Q: What does r²SCAN give for hexagonal O₂RbY [P6₃/mmc, no. 194]?
A: The ΔH_f is -3.0 eV per atom.